crystal	case	method	remark	result
outward hopping of atomic B at the Rh(110) facet	1.6 B/nm², most stable site at 2.15–4.3 Å depth → most stable site at depth ≤ 2.15 Å	rev-vdW-DF2	not checked against measurements	zero-point-exclusive overall barrier height 1.82 eV; ZPE-corrected barrier minus uncorrected barrier -0.04 eV; pre-exp. factor (300 °C) 1e+13 s⁻¹
hydroxylated monoclinic ZrO2(-111), with 4.5 bridging OH per nm²	reaction O-H* + Zr(OtBu)4 → O-Zr(OtBu)3* + tBuOH (first ligand exchange), 1.33 nm² cell	HSE06-D3(BJ)//r2SCAN+rVV10	r2SCAN+rVV10 missed its lab check on barriers; the path ends above the lowest product, and the step's own rise may be far lower	overall energy barrier including desorption (largest rise from any state to a subsequent one) 1.58 eV
inward diffusion of P at the stepped Ru(10-15) surface	1.0 P atoms/nm², from its most stable site on the surface to that 2.15 to 4.3 Å deep	r2SCAN+rVV10 on rescaled rev-vdW-DF2 geometries	not checked against measurements; a lower route may have been missed	zero-point-exclusive overall barrier height 6.53 eV
low-cristobalite SiO2(101) carrying 4.9 single (Q³) SiOH groups per 100 Å²	reaction O-SiH(NMe2)(OH)* + H2O → O-SiH(OH)2* + HNMe2 (co-reactant's ligand exchange; following O-H* + SiH(NMe2)3 → O-SiH(NMe2)2* + HNMe2 and then O-SiH(NMe2)2* + H2O → O-SiH(NMe2)(OH)* + HNMe2; the grafted Si is bonded to one O of the surface), A_cell = 1.63 nm²	RPBE//r2SCAN+rVV10	r2SCAN+rVV10 missed its lab check on barriers; a higher saddle may lie on the way; the path ends above the lowest product, and the step's own rise may be far lower	overall energy barrier including desorption (largest rise from any state to a subsequent one) 0.84 eV
H-covered Si(001)-2×1, strained by −1.5% in its plane	reaction H* + H* → H2(g) (recombinative desorption; both atoms leave one Si atom) with both atoms from the first of two neighbouring top atoms that aren't dimerised (SiH-H and SiH-H), in-plane supercell area 2.29 nm²	HSE06-D3(BJ)//r2SCAN+rVV10	r2SCAN+rVV10 missed its lab check on barriers; a higher saddle may lie on the way; includes a rearrangement after desorption	overall energy barrier including desorption (largest rise from any state to a later one) 1.83 eV
hydroxylated α-Al2O3(0001), with 15.3 bridging OH per nm²	reaction OH* + aniline → NHPh* + H2O (surface group's replacement), 1.37 nm² cell	rev-vdW-DF2//r2SCAN+rVV10	not checked against measurements; a higher saddle may lie on the way; a lower path may exist; the path ends above the lowest product, and the step's own rise may be far lower; the product isn't quite the equation's	overall energy barrier including desorption (largest rise from any state to a later one) 3.07 eV
outward C diffusion at the Al-terminated (110) facet of γ-TiAl	indices of the four-atom cell, 1.5 C atoms/nm², from its most stable site up to 2.15 Å deep to that on the surface	BEEF-vdW on rescaled rev-vdW-DF2 geometries	not checked against measurements	zero-point-exclusive overall barrier height 2.20 eV
inward diffusion of boron at the Si-terminated (011) face of RhSi with the MnP structure	b shortest, c longest axis, 1.3 B atoms/nm², from the most stable site on top to the most stable one up to 2.15 Å below the surface	rev-vdW-DF2	not checked against measurements	zero-point-exclusive overall barrier height 0.67 eV; ZPE-corrected barrier minus uncorrected barrier 0 eV; pre-exp. factor (300 °C) 4.3e+12 s⁻¹
hydroxylated m-HfO2(001) [7.6 bridging OH nm⁻²]	etch step *Hf + *OH + HF(g) + HF(g) → *Hf-F + HF(g) + H2O(g) (HF turning OH into H2O, with a second HF as the proton's relay), 1.06 nm² slab cell	rev-vdW-DF2//r2SCAN+rVV10	not checked against measurements; a better way to the gas may need less; no saddle was found; the barrier from the intact adsorbed state is unknown	overall barrier including desorption (largest rise from any state to a later one) 1.73 eV
inward hopping of N at the W (110) facet	initial state: most stable subsurface site down to 2.15 Å, final state: most stable site 2.15–4.3 Å deep, moving atom: the most weakly adsorbed of 6 N per cell (10.5 nm⁻²), others remain adsorbed	BEEF-vdW on rescaled rev-vdW-DF2 geometries	not checked against measurements	zero-point-exclusive overall barrier height 2.06 eV
amorphous Si2N2O with surface concentrations [NH2] = 1.7 nm⁻², [OH] = 3.4 nm⁻² and [NH] = 3.4 nm⁻²	etch step (*N)(*O)2Si(NH2) + HF(g) + NH3(g) → (*N)(*O)SiF(NH2) + *OH + NH3(g) (HF breaking the Si-O back bond, with NH3 as the proton's relay), 1.18 nm² slab cell, reaction at the Si with starting bonds of 1.63 and 1.64 Å to O and 1.71 and 1.72 Å to N, of which the 1.63 Å one is cleaved	r2SCAN+rVV10	this method missed its lab check on barriers; a better way to the gas may need less; a higher saddle may lie on the way; a proton is already shared or passed in the adsorbed state; its edge-sharing tetrahedra may be unusually reactive; one patch of a glass that a learned potential made; one site of one small amorphous model; other bonds change too; the saddle covers only a later part of the step; the surface is metastable, as it has a lower form	overall energy barrier (largest increase from any state to a subsequent one, including desorption) 1.36 eV
inward diffusion of O at the Si/Ti-terminated C54-TiSi2(131) surface	axes a < b < c, the most weakly bound atom of an adsorbed layer of 5.4 O atoms/nm² (4 per cell), with the others left on the surface, from its most stable site on the surface to that up to 2.15 Å deep	RPBE on rescaled rev-vdW-DF2 geometries	not checked against measurements; a lower route may have been missed; the saddle leads to a state with another adatom moved	zero-point-exclusive overall barrier height 1.95 eV